DFT results

LAK ΔSCF on r2SCAN geometries gives an O atom (neighbours Zn at 1.96 Å (which has 4 O), Zn at 2.09 Å (5 O), In at 2.16 Å (6 O), In at 2.18 Å (6 O)) in amorphous In-Ga-Zn oxide (In:Ga:Zn = 5:1:3) (defect-free, quenched sample 1) (remark: not checked against measurements; a learned potential made the glass) an O 1s core-level shift (CLS) from the mean O binding energy in the pristine film of 0.13 eV.
DFT (LDA) gives Pca2₁ ZrO<sub>2</sub> with Y on 6.25% and Ta on 6.25% of the cation sites (film orientation (001), biaxial strain -2%, alloy model: one Zr<sub>28</sub>Y<sub>2</sub>Ta<sub>2</sub>O<sub>64</sub> SQS, domain state: single, tensor axes: 1 = long axis, 3 = P direction from the fluorite reference) (remark: not checked against measurements) an elastic modulus C44 of 87 GPa, an elastic modulus C55 of 100 GPa and an elastic modulus C66 of 145 GPa.
HSE06-D3(BJ)//r2SCAN+rVV10 predicts that the reaction PH3(g) → PH2* + H* (dissociative adsorption) at facing atoms of two dimer rows (bare Si and bare Si) on clean Si(001)-(2×1) (slab model with a 2.36 nm² lateral cell) (remark: not checked against measurements) has an adsorption energy before reaction (negative if bound) of -1.42 eV.
HISS gives V_O near the a-HfO<sub>2</sub>/a-In<sub>2</sub>O<sub>3</sub> interface (0.5 Å into the amorphous In2O3 from interface 2, total charge +1, reaction: H in the O vacancy → the vacancy + H on a nearby anion) (remark: one path at one site in one model; an end point may not be fully relaxed; may include a change elsewhere in the stack; not checked against measurements) a forward barrier height of 1.18 eV.
hybrid DFT (HSE06) predicts that an Y dopant on a Ge site (Y<sub>Ge</sub>) in zinc-blende Ge<sub>0.5</sub>Si<sub>0.5</sub> [No. 216] (remark: not converged with the cell's size; a charge may not be stable; not checked against measurements) has a zero-phonon line for electron capture in charge state 0 of 0.86 eV, a Franck-Condon shift d<sub>FC</sub> for capture of an electron by a center of charge 0 of 0.26 eV, an avg. phonon energy (e⁻ capture at q = 0) of 22 meV, a Huang–Rhys factor (lower bound) for electron capture in the 0 charge state of 12.0, a configuration-coordinate crossing-point barrier for electron capture by the 0 charge state of 0.34 eV and a luminescence band maximum for radiative capture of an electron by the defect with charge 0 of 0.60 eV.
HSE06 ΔSCF on r2SCAN+rVV10 geometries predicts that an N atom (bonded to 2 H and N, and to Hf of the surface) of intact adsorbed N2H4 on amorphous HfO2 with 6.7 OH per nm² (coverage 0.84 per nm²) (remark: its lab check passed, but had no case like this; one small patch, and a learned potential made the glass) has a N 1s binding energy (referenced to the vacuum level of the adsorbate-free surface, calibrated to one measured line) of 406.01 eV.
r2SCAN+rVV10 predicts that an I atom (in I3Si; bonded to Si) of reacted SiI4 (split into I3Si (on Al and O) and I (on Al)) on clean (0001) face of Al<sub>2</sub>O<sub>3</sub> in the alpha phase (coverage 0.73 × 10¹⁴ cm⁻²) (remark: other products may be lower) has a bonded I–Si distance of 2.43 Å and a height along the surface normal, measured from the adsorbate-free slab's topmost heavy atom of 5.4 Å.
rev-vdW-DF2 predicts that cyclo-C(CH<sub>2</sub>CH<sub>3</sub>)(O)CHCCHCH adsorbed on Ir(211) has a nearest surface Ir distance from adsorbate O of 1.95 Å, a nearest surface Ir distance from adsorbate C of 2.10 Å, a maximum C–C bond distance in the adsorbate of 1.56 Å and a carbon–oxygen bond length in the adsorbate of 1.43 Å.
hybrid DFT (HSE06) gives m-phase ZrO<sub>2</sub> (P21/c), uncompensated V_O site fraction 1.56% (relaxed lattice, Zr<sub>32</sub>O<sub>63</sub> simulation cell) (remark: not checked against measurements) a smallest of the three pseudocubic lattice parameters of 5.150 Å, an intermediate pseudo-cubic cell parameter of 5.197 Å and a pseudocubic long-axis length of 5.319 Å.
DFT (r2SCAN) gives migration of the H interstitial in cubic TiRu [No. 221] (at the top of the highest barrier on the 3D diffusion pathway, 1 Ru and 2 Ti neighboring H) (remark: rough, from a coarse k-mesh) a defect relaxation volume of 3.7 Å³.
DFT-PBEsol gives a substitutional Mn atom (Mn<sub>Fe</sub>) in bcc iron [No. 229] (remark: the same calculation in RPBE missed its lab check) an elastic dipole P, with P<sub>ij</sub> = P δ<sub>ij</sub> (positive for expansion of the host) of -0.3 eV.
r2SCAN-D4//PBE0-D3(BJ) predicts that the gas-phase reaction MoF6 → MoF5 + F has a reaction enthalpy at 298 K of 406.8 kJ/mol.
r2SCAN ΔSCF on HSE06 geometries gives the mean line of the regular Ge atoms inside the amorphous GeO2 in a stack of GeO<sub>2</sub> on (111)-oriented Ge (remark: one small model of the interface; includes this model's interface dipole) a difference of the Ge 2p binding energy from that of gaseous GeH4 (the solid's counted from the valence band maximum of Ge, and the gas's from the vacuum level) of -5.22 eV.
r2SCAN+rVV10 on rescaled rev-vdW-DF2 geometries predicts that substitutional C at the Ni site 1.4 Å below the Al-terminated NiAl(100) surface (C does not stay on-site when relaxed) (remark: the same calculation in rev-vdW-DF2 missed its lab check on pure metals; reference state: run without spin, though it may be magnetic) has a segregation energy relative to the equivalent site 4.3 Å below the surface (negative if this site is favored) of -2.96 eV.
one-shot HSE06 on r2SCAN+rVV10 orbitals and geometries gives a freestanding (111)-oriented monoclinic ZrO<sub>2</sub> (P21/c) thin film with a thickness of 5 cation layers (NH groups replacing surface oxygen one for one, 4 per 49 Å² on each face) (remark: this method missed its lab check; sensitive to the arrangement of H; the k-mesh can miss a band edge) a bulk-referenced ionization potential (average of the two surfaces) of 6.33 eV.
TASK on r2SCAN geometries predicts that aluminum-doped Si<sub>3</sub>Ge (P-4m2) containing 2.5×10²⁰ cm⁻³ of substitutional Al_Si (0.694% of that sublattice) (ordered alloy, periodic array of neutral dopants, site beside 2 Si and 2 Ge, at the undoped r2SCAN lattice, site symmetry mm2, no spin-orbit coupling) (remark: not checked against measurements; another form is close in energy, and other methods may prefer it) has a M<sub>rms</sub>·V<sub>cell</sub> for dopant scattering of holes (q = 0.40 Å⁻¹, states 0.08 eV from E<sub>v</sub>) of 210 eV Å³.
RPBE//rev-vdW-DF2 predicts that the reaction Rh(hfac)(CO)* → Rh(hfac)* + CO* on Rh(111) (hfac: hexafluoroacetylacetonate) (remark: this method puts whole depositions too far uphill) has a reaction energy with each species adsorbed separately of 0.29 eV.
DFT (r2SCAN) gives migration of the Br interstitial in bixbyite indium(III) oxide (path: the lowest for long-range travel, charge +1) (remark: a rival form or path lies close; not checked against measurements) a diffusion barrier at -1.5% volume change under isotropic (hydrostatic) strain of 1.116 eV, a diffusion barrier at +1.5% volume change under isotropic (hydrostatic) strain of 1.092 eV, a diffusion barrier with -2% equibiaxial strain applied in the (001) plane (most favourable orientation) of 0.941 eV, a diffusion barrier with +2% equibiaxial strain applied in the (001) plane (most favourable orientation) of 1.013 eV, an activation energy for migration in the most favorable orientation, uniaxially stressed along [110] to -1% strain of 1.129 eV and an activation energy for migration in the most favorable orientation, uniaxially stressed along [110] to +1% strain of 1.153 eV.
unimolecular rate theory on ωB97M-V//PBE0-D3(BJ) gives gaseous cyclo[C(CH3)(SiCl3)CHCHCHCH] (10 Pa in 100 Pa of N2) (remark: this method missed its lab check on main-group rates; faster routes may be missing) a log10(k<sub>max</sub> / s⁻¹) for total one-step unimolecular decomposition at 100 °C, with k<sub>max</sub> an upper bound of -21.6, a log10(k<sub>max</sub> / s⁻¹) for total one-step unimolecular decomposition at 200 °C, with k<sub>max</sub> an upper bound of -12.7, a log10(k<sub>max</sub> / s⁻¹) for total one-step unimolecular decomposition at 300 °C, with k<sub>max</sub> an upper bound of -6.9, a log10(k<sub>max</sub> / s⁻¹) for total one-step unimolecular decomposition at 400 °C, with k<sub>max</sub> an upper bound of -2.9 and a lower-limit temperature for total one-step unimolecular decomposition at 0.01 s⁻¹ of 425 °C.
ωB97M-V//ωB97X-D3(BJ) predicts that gaseous MgHEt (name: ethylhydridomagnesium) (remark: the ion is at best metastable) has a Mg 3s contribution to the orbital occupied by the extra electron at the optimized anion geometry of 35 %, a H 1s contribution to the orbital occupied by the extra electron at the optimized anion geometry of 10 %, a C 2p contribution to the orbital occupied by the extra electron at the optimized anion geometry of 6 %, a weight of the relaxed anion's excess-electron orbital outside the span of the occupied free-atom shells of 46 % and a root-mean-square radius of the excess electron's orbital at the optimized anion geometry of 3.0 Å.
ωB97M-V//r2SCAN+rVV10 gives the etch step *GaF2 + *N + HF(g) + HF(g) → *GaF2-F + *N-H + HF(g) (HF splitting its H-F bond over GaF2 and N, with a second HF as the proton's relay) on GaN(0001), with three F for every four top Ga atoms (periodic surface cell, 1.05 nm² in area) (remark: not checked against measurements; the polar slab has an unscreened field) a ΔE<sub>co</sub>-ads of the two molecules prior to reaction (negative means binding) of -2.33 eV.
r2SCAN-D4/SMD//B3LYP-D4 gives the aqueous cleavage of the Si-N bond of Si(NH2)3-NH2 (a cluster model of silicon nitride) by HF (3 further explicit waters, etchant at 1 mol/L, an alternative to the lowest path found, associative path) (remark: this method missed its lab check; ωB97M-V's Si-N barriers are far below those from measured etch rates) a Δ‡G at 25 °C (greatest increase from the reactants or any preceding local minimum) of 20.8 kJ/mol.
r2SCAN-D4//ωB97X-D3(BJ) predicts that the gas-phase ion-pair formation e⁻ + CoCl2(PMe3) → CoCl2⁻ + PMe3⁺ + e⁻ (remark: not checked against measurements) has a thermodynamic threshold energy at 0 K of 6.47 eV.
PBEsol ΔSCF on r2SCAN+rVV10 geometries predicts that an N atom (in C4H10N; bonded to 2 C, and to Si of the surface) of reacted SiH2(NEt2)2 (split into C4H12NSi (on O) and C4H10N (on Si)) on dehydrated amorphous SiO<sub>2</sub> with strained, exposed Si sites and 1.4 free OH/nm² (coverage 0.69 × 10¹⁴ cm⁻²) (remark: its lab check passed, but had no case like this; one small patch, and a learned potential made the glass; the surface is metastable, as it has a lower form; other products may be lower) has a N 1s binding energy (referenced to the vacuum level of the adsorbate-free surface, calibrated to one measured line) of 404.03 eV.
r2SCAN + a Boltzmann size-effect model predicts that fcc calcium (monocrystalline with (001) top facet, current flow in the plane of that facet and normal to [110], zero surface specularity) (remark: not checked against measurements) has a resistivity of a 5 nm wide square wire at 295 K of 30.6 μΩ-cm, a resistivity of a 10 nm wide square wire at 295 K of 18.4 μΩ-cm and a resistivity of a 20 nm wide square wire at 295 K of 12.1 μΩ-cm.
rev-vdW-DF2 gives the reaction MoOCl4(g) + 7/2 SiH2I2(g) → MoSi2(s) + 5/6 SiCl4(g) + 2/3 SiClI3(g) + H2O(g) + 5 HI(g) (remark: this method missed its lab check, putting depositions too far uphill) a reaction energy without zero-point or thermal corrections of -0.81 eV, a Gibbs free energy change at 200 °C for gaseous reactants and products each at 1 bar of -2.37 eV, a Gibbs free energy change at 300 °C for gaseous reactants and products each at 1 bar of -2.69 eV and a Gibbs free energy change at 400 °C for gaseous reactants and products each at 1 bar of -3.00 eV.
HSE06 ΔSCF on r2SCAN geometries gives a Ga atom (with a share of the trapped electrons; neighbours O at 1.87, 1.91 and 1.96 Å; nearest metal Zn at 2.45 Å; 3.39 Å from the defect) at an O vacancy (charge 0; the missing O was bonded to 2 In and 1 Ga; nearest metals In at 2.4 Å, In at 2.5 Å, Ga at 3.1 Å, Ga at 3.4 Å and In at 3.5 Å) in low-density a-InGaZnO<sub>4</sub> (ρ = 5.24 g/cm³) (remark: not checked against measurements; a learned potential made the glass) a Ga 2p core-level shift (CLS) from the mean Ga binding energy in the pristine film of -0.76 eV.
rev-vdW-DF2//r2SCAN+rVV10 predicts that the reaction Sc(CH3)3* → Sc vacancy + Sc(CH3)3(g) at a top Sc atom (originally bonded to 5 F) on 5-fold site on the ScF<sub>3</sub>(100) surface (periodic surface cell, 1.62 nm² in area) (remark: not checked against measurements; the vacancy's form may be peculiar to r2SCAN+rVV10) has an etch product desorption energy of 4.09 eV.
RPBE + defect scattering theory gives Cl on Au's site in Au [Fm-3m] a specific residual resistivity (dilute limit) of 7.61 μΩ cm per at.%.
LAK on r2SCAN geometries gives an In atom (bonded to 6 O at 2.12 to 2.48 Å) in a-InGaZnO (In:Ga:Zn = 2:2:1) (pristine, quenched model 5) (remark: such values missed their lab check, which had only other elements; a learned potential made the glass) a ¹¹⁵In NQCC (C_Q) of -189 MHz.
ωB97M-V//ωB97X-D3(BJ) predicts that the gas-phase dipolar dissociation e⁻ + GeH<sub>2</sub>(SiH<sub>3</sub>) → GeH<sub>2</sub>⁻ + SiH<sub>3</sub>⁺ + e⁻ (remark: not checked against measurements) has a thermodynamic threshold energy at 0 K of 8.98 eV.
B2GP-PLYP-D3(BJ)//ωB97X-D3(BJ) gives gaseous GaCl2(dmp) (name: dichloro(3-dimethylaminopropyl)gallium) (remark: not checked against measurements) a vertical IE of 9.48 eV, an adiabatic ionization energy of 8.48 eV, an adiabatic electron affinity (AEA) for forming the rearranged anion of 0.00 eV and a vertical electron detachment energy of the rearranged anion of 2.28 eV.